Calculated properties

fcc cobalt(001) surface, 3.5 Å thin film by vdW-DF-cx => DOS within ~0.2 eV of EF 1.312 states/eV per atom, spin polarization P close to the Fermi level -73.04 %, maximum site-projected spin moment 1.770 μB
ScInN2 [R-3m] by PET-OMat-S (machine-learned potential) => E_form -0.8 eV/atom
Ti2GaAl [Pmmm], (110) surface, 9.2 Å film by r2SCAN => work function φ 4.4 eV
MgCdSe2(110) surface [I-42d], 17.0 Å thin film by r2SCAN => CBM depth below vacuum 4.0 eV
Ge2BiSb3Te8 [Cm], sheet, 1 layer by optB88-vdW (remark: doubtful: it includes the strain energy of another functional's geometry) => E_form -0.1 eV/atom
ScCu2InO4 [C2/m] by PBEsol => frequency of the lowest Γ-point optical mode (negative values denote imaginary frequencies) 60.53 cm-1
MgZnSe2(10-10) surface [P63mc], 3.6 Å thin film by PBE => mean nearest-neighbor separation 2.427 angstrom, extent of the slab's atomic coordinates along the surface normal 2.440 angstrom, shortest interatomic distance d_min 2.392 angstrom
AlGaAs2 [P3m1] by PET-OMAD-S+D3(BJ) (machine-learned potential) => highest Γ-point phonon frequency of the simulation cell 361.7 cm-1
beta-Sn3N4 [P63/m], (0001) surface, 8.7 Å film by PBE => work function φ 5.7 eV
Ag (elemental silver), (10-10)-oriented slab, approx. thickness 7 Å, Au instead of the outermost Ag by LDA (VWN) (remark: doubtful) => DOS within ~0.2 eV of EF 0.265 states/eV per atom
ZnGeN2 (zinc germanium nitride) [R3m], substitutional O impurity at the N site (O_{N}) (next to 1 Ge and 3 Zn), ε_biaxial = -0.8%, strain plane (0001) in the ordered-cell basis, doping level 1/14 by PBEsol => substitutional energy -2.2 eV
YScN2 [C2/m] by PBE => shortest interatomic distance d_min 2.265 angstrom